Computed values

compound, symmetry, system, method, elastic shear modulus [GPa], elastic modulus [GPa]
Nb₂NH, P3m1, -, r2SCAN meta-GGA, 64, 175
YRh₃In₂, P3̄m1, spin-unpolarized, r2SCAN meta-GGA, 62, 164
Hf5GeC4, P63/mmc, -, DFT (PBE), 139.8, 338
FeBe₅, F4̄3m, -, DFT (PBE), 120, 281
KBCl4, I-42m, -, r2SCAN meta-GGA, 3, 8
TlSbSe₂, P1̄, -, r2SCAN meta-GGA, 10, 27
Cu4VSeCl6, F-43m, -, r2SCAN+U, 12, 34
V₃BC, Cmcm, -, r2SCAN meta-GGA, 133, 340
NaTbSe2, R-3m, -, r2SCAN+rVV10, 30, 73
Ta₂OsPtSn₂, P4̄m2, spin-unpolarized, r2SCAN meta-GGA, 78, 206
CsCoO₂, Cmcm, -, r2SCAN+rVV10, 14, 38
Y₂CuGe₆, Amm2, -, r2SCAN meta-GGA, 52.3, 131